Crystal  Symmetry  System  Theory  Result
Hf2Ti2IrCu  P4/mmm  -3.6% biaxial strain in the (001) plane  LDA  average volume per atom 15.6 Å³ per atom
FeV2TeO5  Cm  -  rVV10  average volume per atom 11.7 Å³ per atom
NpCl3 (neptunium chloride)  P63/m  uniaxial [0001] strain of +1%  AM05+U+SOC  maximum local spin moment 3.662 μ_B; maximum absolute site-resolved orbital moment m_orb 2.709 μ_B
MoVS3Se  Pm  -  r²SCAN+rVV10  mean distance between the molybdenum site and the 6 closest atoms 2.461 Å
intermetallic Rh2MnIn  P4/mmm  -  vdW-DF2  electronic density of states near the Fermi level (within about 0.2 eV) 0.684 states/eV per atom; average electron speed at the Fermi level 2.466 10⁵ m/s; spin polarization near EF 56.28 %; maximum local spin moment 3.666 μ_B
intermetallic Np2Rh2Al  P4/mbm  -  r2SCAN  average volume per atom 20.1 Å³ per atom
CuSiPS  R3m  at the lattice parameters of CuSiAsS  WC  calculated min. direct gap 0.375 eV
CsClF6  R-3m  -  SevenNet-0 (machine-learned potential)  elastic stiffness c44 3.44 GPa; Poisson's ratio (Voigt–Reuss–Hill average) 0.340; polycrystalline longitudinal sound velocity 2.652 km s⁻¹; polycrystalline shear wave velocity 1.307 km s⁻¹; Debye temperature ΘD from the average sound velocity 161.2 K